compound & symmetry & case & theory & remark & result \\
\hline
Ca₄Ga & No. 57 & interstitial N (Nᵢ) & r2SCAN & in a cell of 20 atoms & interstitial nitrogen binding energy 2.63 eV; partial atomic volume of a single added N atom -20.2 Å3 \\
La₃Si₂ & No. 127 & interstitial N (Nᵢ) & r2SCAN & - & interstitial nitrogen binding energy 2.79 eV; partial atomic volume of a single added N atom 0.9 Å3; change in total magnetic moment of the cell on adding one N atom 0.26 μ_B \\
La₂Ga₃ & No. 63 & interstitial N (Nᵢ) & r2SCAN & in a cell of 20 atoms & interstitial nitrogen binding energy 1.75 eV; partial atomic volume of a single added N atom 6.4 Å3 \\
Y3Sc2Ge3 & P63/mcm & interstitial N & r2SCAN & - & interstitial nitrogen binding energy 3.60 eV; partial atomic volume of a single added N atom -4.9 Å3; change in total magnetic moment of the cell on adding one N atom -4.55 μ_B \\
Ca₃Ga & No. 63 & interstitial N (Nᵢ) & r2SCAN & in a cell of 16 atoms & interstitial nitrogen binding energy 2.30 eV; partial atomic volume of a single added N atom -21.0 Å3 \\
Sr₃LaAl₈ & No. 51 & interstitial N (Nᵢ) & BEEF-vdW & in a cell of 24 atoms & interstitial nitrogen binding energy 1.41 eV; partial atomic volume of a single added N atom 10.9 Å3 \\
Ti₃Cr₂Si₃ & No. 12 & interstitial N (Nᵢ) & r2SCAN & - & interstitial nitrogen binding energy 1.16 eV; partial atomic volume of a single added N atom 4.7 Å3; change in total magnetic moment of the cell on adding one N atom 0.00 μ_B \\
Ca₄₈HfAl₁₇ & No. 2 & interstitial N (Nᵢ) & r2SCAN & - & interstitial nitrogen binding energy 4.00 eV; partial atomic volume of a single added N atom -7.4 Å3; change in total magnetic moment of the cell on adding one N atom 3.8 μ_B \\
Ni21Sn2B6 & Fm-3m & interstitial N & r2SCAN & - & interstitial nitrogen binding energy -1.15 eV; partial atomic volume of a single added N atom 9.4 Å3; change in total magnetic moment of the cell on adding one N atom -0.88 μ_B \\
Th₅Si₄ & No. 191 & interstitial N (Nᵢ) & r2SCAN & - & interstitial nitrogen binding energy 2.72 eV; partial atomic volume of a single added N atom 1.8 Å3; change in total magnetic moment of the cell on adding one N atom 0.00 μ_B \\
CaAl₃ & No. 166 & interstitial N (Nᵢ) & r2SCAN & - & interstitial nitrogen binding energy 1.63 eV; partial atomic volume of a single added N atom 1.3 Å3; change in total magnetic moment of the cell on adding one N atom 0.00 μ_B \\
Dy₂ScSi₂ & No. 127 & interstitial N (Nᵢ) & r2SCAN & 4f moments left out & interstitial nitrogen binding energy 3.79 eV; partial atomic volume of a single added N atom 1.0 Å3; change in total magnetic moment of the cell on adding one N atom -0.47 μ_B \\
Th₃Si₂ & No. 127 & interstitial N (Nᵢ) & r2SCAN & - & interstitial nitrogen binding energy 2.85 eV; partial atomic volume of a single added N atom 3.1 Å3; change in total magnetic moment of the cell on adding one N atom 0.00 μ_B \\
Lu₁₅Ga₅Sn₄ & No. 63 & interstitial N (Nᵢ) & r2SCAN & - & interstitial nitrogen binding energy 3.49 eV; partial atomic volume of a single added N atom -7.5 Å3; change in total magnetic moment of the cell on adding one N atom 0.00 μ_B \\
LuScAl & P4mm & interstitial N & r2SCAN & - & interstitial nitrogen binding energy 3.87 eV; partial atomic volume of a single added N atom -3.1 Å3; change in total magnetic moment of the cell on adding one N atom 2.84 μ_B \\
Sc₂ZrCo & No. 62 & interstitial N (Nᵢ) & r2SCAN & in a cell of 16 atoms & interstitial nitrogen binding energy 4.11 eV; partial atomic volume of a single added N atom -0.8 Å3 \\